formula; space group; method; remark; result
TlCaRhF6; Imma; r²SCAN; -; "Tl-site Vzz -14.6 ×10²¹ V/m²; EFG asymmetry parameter η at the Tl site 0.20; Ca-site Vzz -3.21 ×10²¹ V/m²; EFG asymmetry parameter η at the Ca site 0.33; Ca NQCC (absolute value) 3.16 MHz; position of the highest-frequency peak in the calcium NQR spectrum 0.670 MHz"
IrPtGe2; Pmn21; r²SCAN; -; DOS at EF 0.14 per eV per atom
Pd₂CoNiTe₆; R3, no. 146; r²SCAN; -; "occupation n_5s per Te atom 1.9; centroid of the occupied Te 5s PDOS (EF = 0) -11.79 eV; occupation n_5p per Te atom 4.2; centroid of the occupied Te 5p PDOS (EF = 0) -3.51 eV"
Mn₂Ba₂CsH₁₁; I4/mmm, no. 139; HSE06; -; calculated band gap Eg 0.0 eV
Mg₃Ca; Fm-3m, no. 225; r²SCAN; -; "volume-normalised absorption cross-section of a small spherical particle in water over 400–700 nm 18 μm²/μm³; volume-normalised absorption cross-section of a small spherical particle in water over 700–1350 nm 3.9 μm²/μm³"
AgPd₆Nb; P4/mmm, no. 123; r²SCAN; metallic, and in good metals electrons carry most of the heat; "B/G ratio 2.85; longitudinal sound velocity 4.81 km s⁻¹; sound velocity vT (shear mode) 2.35 km s⁻¹; average speed of sound 2.64 km s⁻¹; Debye temperature (ΘD) 316 K; minimum lattice thermal conductivity 0.86 W/m-K"
Ti₁₄MgO₂₅; C2/c, no. 15; r2SCAN+U; -; volume per atom 12 Å³ per atom
Pd₂ThLu; Amm2, no. 38; r²SCAN; -; "Lu 5d partial density of states at the Fermi level per eV per Lu atom 0.75; Lu 4f partial density of states at the Fermi level per eV per Lu atom 0.001; Th 6d partial density of states at the Fermi level per eV per Th atom 1.07; Th 5f partial density of states at the Fermi level per eV per Th atom 0.34; Pd 4d partial density of states at the Fermi level per eV per Pd atom 0.11"
SnSr₂Se₃; P-3m1, no. 164; r2SCAN+rVV10; -; "nearest-neighbour Sn–Se distance 3.06 Å; nearest-neighbour Sr–Se distance 3.10 Å"
Ce₂CaCs₂S₆; C2/m, no. 12; HSE06; -; "calculated smallest direct gap 2.56 eV; calculated band gap with SOC 2.39 eV"
Y₆CO₂N₂; C2/m, no. 12; r²SCAN; -; "stiffness coefficient c11 234 GPa; stiffness coefficient c12 70.1 GPa; stiffness coefficient c13 61.2 GPa; stiffness coefficient c22 258 GPa; stiffness coefficient c23 69.8 GPa; stiffness coefficient c33 265 GPa"
Mg₂LaCa; P4/mmm, no. 123; r²SCAN; -; "La NQCC (absolute value) 4.73 MHz; position of the highest-frequency peak in the lanthanum NQR spectrum 1.01 MHz; Mg-site Vzz 0.12 ×10²¹ V/m²; EFG asymmetry parameter η at the Mg site 0.74; Mg NQCC (absolute value) 0.559 MHz; position of the highest-frequency peak in the magnesium NQR spectrum 0.154 MHz"
NiFe₃Sb₁₂; R-3, no. 148; r²SCAN; -; net spin moment 0.0 Bohr magnetons per atom
MgRuIn2; Cmcm; r²SCAN; -; "wavelength of the reflectance dip 510 nm; dip reflectivity R_dip 42 %"
AcMnO2S; Cmcm; r²SCAN; -; "energy above the convex hull 11 meV per atom; cohesive energy (E_coh) 5.67 eV per atom; calculated density 6.25 g/cc; ΔEf with SOC -2.587 eV per atom"
Nb₂Ta₈Hf; C2/m, no. 12; r²SCAN; -; "Im ε_inter at ħω = 0.5 eV 115; Im ε_inter at ħω = 0.75 eV 33; Im ε_inter at ħω = 1 eV 17; Im ε_inter at ħω = 1.25 eV 13; Im ε_inter at ħω = 1.5 eV 10; Im ε_inter at ħω = 2 eV 7.6"